## CoSi2 (Fm-3m), free-standing 0.75 nm thick (110) film, 4 atomic layers, with 5 F atoms/nm² adsorbed in an ordered layer on the top face
PBEsol on rescaled r2SCAN geometries results
remark: not checked against measurements
adsorption energy per F atom (against ½ F2, negative if bound, without zero-point energy): -3.74 eV

## Ir (Fm-3m, No. 225), unsupported 1.16-nm-thick nanosheet with (100) faces, made, 6 atomic planes, ordered array of 6.7 F adatoms per nm² on the upper surface
r2SCAN meta-GGA results
remark: not checked against measurements
adsorption energy per F atom (against ½ F2, negative if bound, without zero-point energy): -2.82 eV

## Ru (P6_3/mmc, No. 194), unsupported 1.07-nm-thick nanosheet with (0001) faces, made, 5 atomic planes, ordered array of 7.9 F adatoms per nm² on the upper surface
PBEsol on rescaled r2SCAN geometries results
remark: not checked against measurements
adsorption energy per F atom (against ½ F2, negative if bound, without zero-point energy): -3.03 eV